Calculated properties

Task: estimate the DFT-r2SCAN result for B4 zinc oxide (+2.4% uniaxial strain along [0001]).
Answer: strain energy per atom 3.216 meV atom⁻¹ and tension-positive uniaxial stress 3.768 GPa

Q: What does PET-OMAD-S (machine-learned potential) give for rhombohedral ordered CoGe0.25Si0.75 (space group R3) (-1.5% biaxial strain in the (0001) plane)?
A: The strain energy per atom is 6.091 meV atom⁻¹ and the average in-plane normal stress (+ tensile, − compressive) is -6.141 GPa.

Task: estimate the DFT-PBEsol result for trigonal ordered GaAs0.875P0.125 (space group P3m1) (-2.4% biaxial strain in the (0001) plane, other dimensions held).
Answer: strain energy per atom 15.45 meV atom⁻¹ and average in-plane normal stress (+ tensile, − compressive) -4.879 GPa

Task: estimate the DFT-PBE result for monoclinic Ga3Al4PAs6 (space group Cm) (-1% biaxial strain in the (100) plane).
Answer: strain energy per atom 2.282 meV atom⁻¹ and average in-plane normal stress (+ tensile, − compressive) -1.534 GPa

Q: What does PET-OMAD-S (machine-learned potential) give for C49 hafnium digermanide (-1% biaxial strain in the (001) plane)?
A: The strain energy per atom is 1.895 meV atom⁻¹ and the average in-plane normal stress (+ tensile, − compressive) is -1.740 GPa.

Q: What does MACE-MPA-0 (machine-learned potential) give for a sheet of ZrTiSn2S8 (+3% biaxial strain in its plane)?
A: The strain energy per atom is 17.46 meV atom⁻¹ and the average in-plane stress σ_2D (+ tensile, − compressive) is 2.204 N/m.

Q: What does GFN1-xTB (tight binding) give for monoclinic ordered Sn0.5Ge0.5 (space group Cm) (-0.5% biaxial strain in the (001) plane)?
A: The strain energy per atom is 0.756 meV atom⁻¹ and the average in-plane normal stress (+ tensile, − compressive) is -1.176 GPa.

Task: estimate the MACE-MPA-0 (machine-learned potential) result for rhombohedral NiO (nickel oxide) (space group R-3m) (+1.2% uniaxial strain along [0001]).
Answer: strain energy per atom 1.316 meV atom⁻¹ and tension-positive uniaxial stress 3.729 GPa

Q: What does DFT-r2SCAN give for anatase-type tin dioxide (-1.2% biaxial strain in the (001) plane)?
A: The strain energy per atom is 3.255 meV atom⁻¹ and the average in-plane normal stress (+ tensile, − compressive) is -3.227 GPa.

Q: What does PET-OMat-S (machine-learned potential) give for alpha-pentatantalum trisilicide (-0.8% biaxial strain in the (001) plane)?
A: The strain energy per atom is 2.741 meV atom⁻¹ and the average in-plane normal stress (+ tensile, − compressive) is -3.451 GPa.

Q: What does PET-OMAD-S (machine-learned potential) give for tetragonal calcium titanate (-3% uniaxial strain along [110])?
A: The strain energy per atom is 9.237 meV atom⁻¹ and the tension-positive uniaxial stress is -9.251 GPa.

Q: What does rigid-ion Morse (force field) give for tetragonal ordered BaZr0.5Ti0.5O3 (space group P4/mmm) (+0.5% uniaxial strain along [001])?
A: The strain energy per atom is 0.265 meV atom⁻¹ and the tension-positive uniaxial stress is 1.217 GPa.